the aqueous cleavage of the Ge-H bond of GeH3-H by F⁻ with NH4⁺, 3 further explicit waters, etchant at 1 mol/L, its parts already together, direct path with no adduct by ωB97M-V/SMD//B3LYP-D4 (remark: this method missed its lab check) -> Gibbs energy of the reactant complex relative to the separated reactants (25 °C) 29.1 kJ/mol, Gibbs energy of the transition state relative to the separated reactants (Ge-F forms, Ge-H breaks and H transfer, 25 °C) 148.7 kJ/mol, Gibbs energy of the product complex relative to the separated reactants (25 °C) 42.5 kJ/mol
oxidation of the Si-Si bond in the silicon cluster model SiF3-SiH2OH by H2O2 in aqueous solution, 3 further explicit waters, etchant at 1 mol/L, multistep oxidation by LC-ωPBE-D3(BJ)/SMD//B3LYP-D4 (remark: this method missed its lab check) -> Gibbs energy of the reactant complex relative to the separated reactants (25 °C) 25.1 kJ/mol, Gibbs energy of the first transition state relative to the separated reactants (Si-O forms, 25 °C) 33.1 kJ/mol, Gibbs energy of the first intermediate relative to the separated reactants (adduct, 25 °C) 29.3 kJ/mol, Gibbs energy of the second intermediate relative to the separated reactants (adduct, 25 °C) 23.5 kJ/mol, Gibbs energy of the third transition state relative to the separated reactants (2 Si-O bonds form, Si-Si breaks, O-O breaks and H transfer, 25 °C) 68.2 kJ/mol, Gibbs energy of the product complex relative to the separated reactants (25 °C) -552.8 kJ/mol